According to GGA-PBEsol, C11b Cr2Al in I4/mmm, #139 (+1% uniaxial strain along [100]) has an electronic DOS in a window of about ±0.2 eV centered on the Fermi energy of 0.856 states/eV per atom, a mean magnitude of the group velocity on the Fermi surface of 2.716 10⁵ m/s, a strain energy of 1.096 meV/atom and a uniaxial normal stress (compression negative) of 2.849 GPa.
According to PET-MAD-S 1.6 (machine-learned potential), TaNb2Mo3 in P2/m, #10 has an atomic volume of 16.8 Å³/atom.
According to AM05, Sc2GeTe4 in I-4m2, #119 (remark: doubtful: it includes the strain energy of another functional's geometry) has a formation energy of -0.78 eV per atom.
At the SCAN level, K4NaLiB2P4 in Cm, #8 (at 3 GPa) shows a theoretical smallest direct gap of 2.329 eV.
According to r²SCAN, cupric oxide in R3m, #160 (+0.8% biaxial strain in the (0001) plane) has a cell length a of 3.143 Å, a cell parameter along the c axis of 23.61 Å, a density ρ of 5.883 g cm⁻³, an average nearest-neighbour interatomic distance of 1.924 Å, a shortest O–X distance (X in the first shell) of 1.923 Å and a longest O–X distance (X = first-shell neighbor) of 1.948 Å. Measurements on unstrained CuO (tenorite, C2/c) find a density of 6.509 g/cm³ (299 K, X-ray density).
At the MACE-MPA-0 (machine-learned potential) level, Fe2Pd3Ni in C2/m, #12 shows a G_H of 72.81 GPa, a modulus of elasticity (Hill average) of 190.8 GPa, a ν_H of 0.310, a polycrystalline longitudinal sound velocity of 5.201 km/s, a polycrystalline transverse sound velocity of 2.728 km/s and a Debye temperature from elastic constants of 378.2 K.
According to HSE, Rb2Na2Pb4SbAs3 in Cm (-1% biaxial strain in the (001) plane) has a theoretical bandgap energy of 0.63 eV.
At the HSE level, gallium(III) sulfide in Cm, #8 shows a theoretical bandgap energy of 2.63 eV. As measured, Ga2S3 (Cc) has a band gap of 3.2 eV.
According to GGA-PBEsol, PtGe3Ni2Si3 in Amm2, #38 (at 8 GPa) (remark: doubtful) has an electronic DOS in a window of about ±0.2 eV centered on the Fermi energy of 0.369 states/eV per atom.
At the r²SCAN level, Zr4Fe7Ge6 in Im-3m, #229 shows a cell length a of 8.050 Å, a density ρ of 7.585 g cm⁻³, an average nearest-neighbour interatomic distance of 2.590 Å, a shortest Fe–X distance (X in the first shell) of 2.510 Å and a longest Fe–X distance (X = first-shell neighbor) of 2.526 Å.
According to r²SCAN+rVV10, TiNbMn4 in F-43m, #216 (remark: doubtful) has an electronic DOS in a window of about ±0.2 eV centered on the Fermi energy of 0.505 states/eV per atom, a spin polarization near E_F of 46.24 % and a maximum local spin moment of 1.961 μ_B.
At the GGA-PBEsol level, Ir6Pt in C2/m, #12 (remark: without LO-TO splitting) shows a maximum zone-center phonon frequency (no LO-TO splitting) of 189 1/cm.
According to r²SCAN+D3(BJ), LuScSi2 in Amm2, #38 has a formation energy of -0.91 eV per atom.
According to GGA-PBEsol, CsTlCu2Br4 in I222 has a polycrystalline transverse sound velocity of 0.734 km/s and a Debye temperature from elastic constants of 76.56 K.
At the HSE level, Hf3Ti2In3 in Immm, #71 (+3.6% shear strain between [001] and [100]) shows an electronic DOS in a window of about ±0.2 eV centered on the Fermi energy of 0.528 states/eV per atom, a strain energy of 6.214 meV/atom and a tangential stress of 2.714 GPa.
At the HSE level, MgZnGa in I4mm, #107 shows an electronic DOS in a window of about ±0.2 eV centered on the Fermi energy of 0.298 states/eV per atom.
According to MACE-MPA-0 (machine-learned potential), CaScMn2Ge2 in P-3m1, #164 has an atomic volume of 19.7 Å³/atom.
At the HSE level, ZrMo6P4 in P-6m2, #187 (remark: doubtful: it includes the strain energy of another functional's geometry) shows a formation energy of -0.64 eV per atom.
At the DFT-LDA level, Li2SiSeO6 in R3, #146 (on the lattice of Li2SiTeO6) shows a CBM effective mass of 0.76 m0.
According to MACE-MPA-0 (machine-learned potential), Hf5Fe4Al in P4/mmm, #123 has a compression modulus of 131 GPa.
According to rSCAN, MgHgTe2 in Pmn2_1, #31 (+1.5% uniaxial strain along [010]) has an atomic volume of 34.9 Å³/atom.
According to PET-OMat-S (machine-learned potential), SnGeAs2 in I-42d, #122 (remark: doubtful: it relaxed to a cell whose proportions differ from the given one's by over 8%) has an atomic volume of 26.5 Å³/atom.
According to MACE-MPA-0 (machine-learned potential), Ni2Te in Cmcm (remark: doubtful: it includes the strain energy of another functional's geometry) has a formation energy of -0.13 eV per atom.
According to GAM, Ba2GaSnAs in P2_1/m, #11 has a formation energy of -0.49 eV per atom.